indium gallium zinc oxide in P2/m, No. 10, Mn on the Ga site, ordered cation arrangement, net magnetization 2 μB (q = +2), 3 μB (q = +1) by HSE => mass-weighted structural difference ΔQ = (Σ mi ΔR_i²)^½ between charge states +2 and +1 2.49 amu^½ Å, maximum ionic displacement between the +2 and +1 charge states 0.16 angstrom
a-Si3N4 surface bearing 4.3 NH2 groups and 4.3 NH groups per nm², reaction N-H* + MoO2Cl2 → N-MoO2Cl* + HCl at a full inhibitor layer of butyltrihydroxysilane (bound by Si(nBu)(OH)3 + NH2* → SiC4H11O3* + NH3; 3.4 per nm²), less one molecule per cell,, cell footprint 1.16 nm² by HSE06-D3(BJ)//r²SCAN+rVV10 (remark: not checked against measurements; its edge-sharing tetrahedra may be unusually reactive; one patch of a glass that a learned potential made; the reference layer relaxed to a lower form; the separated products may be too high; the slab has a lower form) => ΔE_rxn (separated reactants → separated products) -0.19 eV
gallium(III) nitride, Sc-H pair (Sc_Ga–H_i), charge +1, Cs symmetry, local vibrational mode: the 2nd highest of 5, a bend or wag of H across its bond to N by r²SCAN => fraction of the mode's kinetic energy localized on the defect's H atom 0.97, vibration angle of the defect's H atom with respect to the c-axis 19 deg
bond scission of adsorbed CNH2 that gives CNH* and H* on ruthenium (10-11) by harmonic transition-state theory on r²SCAN+rVV10//rev-vdW-DF2 (remark: the same calculation in rev-vdW-DF2 missed its lab check on barriers) => log10 kf(200 °C) in s⁻¹ 2.4, log10 kf(300 °C) in s⁻¹ 4.4, log10 kf(400 °C) in s⁻¹ 5.8, base-10 logarithm of the per-site reverse rate constant in s⁻¹ at 300 °C and unit coverages 0.6
H/Si(100)-(2×1) at one H per dimer atom, reaction Si-H* + GeH4 → Si-GeH3* + H2, cell footprint 1.18 nm² by optB88-vdW//r²SCAN+rVV10 (remark: not checked against measurements) => reaction energy (from the separated reactants to the separated products, with the product in its lowest form found) -0.39 eV
gaseous Mo(NH2NH)(CO)2(NO) by ωB97X-D3(BJ) => electric dipole moment 5.65 D
CH3I(ads) → CH3(ads) + I(ads) on Si-terminated C54-phase TiSi2(111) by optB88-vdW//rev-vdW-DF2 (remark: the same calculation in rev-vdW-DF2 missed its lab check) => forward activation barrier from the adsorbed reactant 0.76 eV, ETS relative to the gas-phase reactant 0.18 eV
gaseous MoO2(Me-amd)2, name: bis(N,N'-dimethylacetamidinato)dioxomolybdenum by B2GP-PLYP-D3(BJ)//ωB97X-D3(BJ) (remark: not checked against measurements) => ionisation energy (vertical) 7.77 eV, adiabatic ionization energy 7.41 eV, adiabatic EA with rearrangement of the anion 0.59 eV, vertical detachment energy of the isomerized anion 1.28 eV
C interstitial at SiO2/4H-SiC interfaces on the two polar faces, 0.9 Å into the amorphous SiO2 from interface 1, the Si face, (0001), of 4H-SiC against SiO2, bonded to 1 C + 1 O + 1 Si at charge +2, bonded to 1 C + 2 Si at charge -2 by r²SCAN (remark: one site in one model; one charge is only metastable; the defect moves or rebonds away from this site; the same calculation in HSE06 missed its lab check) => (-1/-2) charge transition level above the VBM of 4H-SiC 2.73 eV
amorphous SiO2 with 4.1 OH per 100 Å² of surface, Mo(C6H6)2 adsorbed, cell footprint 1.45 nm² by transition-state theory on r²SCAN+rVV10 (remark: not checked against measurements; a structure isn't fully relaxed; one patch of a glass that a learned potential made; the slab has a lower form) => molecular desorption activation energy from the local Arrhenius slope at 250 °C 0.93 eV, log10 of the pre-exponential for desorption of the adsorbed molecule without reaction, in s⁻¹, at 250 °C 16.7, log10(k_des/s⁻¹) for molecular desorption at 150 °C 5.6, log10(k_des/s⁻¹) for molecular desorption at 250 °C 7.7, log10(k_des/s⁻¹) for molecular desorption at 350 °C 9.2, log10(k_des/s⁻¹) for molecular desorption at 450 °C 10.2
polar orthorhombic (Pca21) Hf0.5Zr0.5O2 with Ta on 3.12% of the cation sites and N on 1.56% of the anion sites, zero stress, single Zr16Hf15TaO63N SQS cell, homogeneous polarization switching with polar and spacer layers interchanged by r²SCAN (remark: not checked against measurements) => energy difference between the reversed and initial states at fixed dopant positions 6.1 meV per formula unit, spontaneous polarisation along c, taken as half the switched charge 52.1 μC/cm2
amorphous In-Ga-Zn oxide (In:Ga:Zn = 2:1:1), Ga atom (bonded to 4 O; 3.83 Å from the defect) at an O vacancy holding one H (charge +1; as H on metal; the missing O was bonded to 2 In and 2 Zn; nearest metals Zn at 2.0 Å, In at 2.2 Å, In at 2.2 Å, Zn at 2.5 Å and Zn at 3.5 Å) by r²SCAN (remark: not checked against measurements; a learned potential made the glass; without the cell's charged background, about 0.2 eV higher per unit of positive charge; with the core hole its sign may differ) => initial-state Ga 1s core-level binding energy shift relative to the Ga average in the defect-free film 0.05 eV, ΔEB(Ga 1s, initial state) with respect to the same site in the defect-free cell 0.11 eV
reaction Rh(acac)3* + O* → Rh(CH3C(O)CHC(CH2)O)(acac)2* + OH* on Rh(111) precovered with 5.1 O per nm², 1.57 nm² cell, acac: acetylacetonate by harmonic transition-state theory on rev-vdW-DF2 (remark: this method missed its lab check on clean surfaces' barriers; may be too fast, as any rise to the separated fragments isn't counted) => lg(kf/s⁻¹) at 200 °C, site-normalised, unit coverages 0.9, lg(kf/s⁻¹) at 300 °C, site-normalised, unit coverages 3.1, lg(kf/s⁻¹) at 400 °C, site-normalised, unit coverages 4.7
4H-carborundum, W on the Si site, 4H polytype, charge 0, spin 1, on the quasi-cubic site of Si, about C3v symmetry, nucleus: Si with 4 C at 1.87 to 1.89 Å, 3.2 Å from the atom with the most spin, mean of 3 alike by HSE (remark: the isotropic part lacks core polarization) => ²⁹Si isotropic hyperfine coupling constant -29.9 MHz, b(²⁹Si) (A∥ = a + 2b) -1.58 MHz
reaction TiCpCl* → Ti(Cp)* + Cl* on Al-terminated Al3Ti(110) by rev-vdW-DF2 => Ti-Cl separation at the saddle point for the dissociating bond 3.29 angstrom, ν_imag of the transition state (magnitude, slab frozen) 87 cm-1, q_ads(TS), net Bader charge -0.35 e, ZPE difference between transition state and initial state -0.02 eV
the aqueous cleavage of the Si-O bond of Si(OSiH3)2(OH)-OSiH3 (a cluster model of SiO2) by water, 3 further explicit waters, in pure water, associative path by ωB97M-V/SMD//B3LYP-D4 (remark: this method missed its lab check) => gas-phase electronic energy component of the Gibbs free energy of activation at 25 °C 12.5 kJ/mol, ΔΔG‡_solv (continuum model, 25 °C) -2.2 kJ/mol, ZPE contribution to ΔG‡ at 25 °C 15.3 kJ/mol, thermal enthalpy contribution to ΔG‡ at 25 °C -7.0 kJ/mol, entropic component of the activation free energy (−TΔS, 25 °C) 63.5 kJ/mol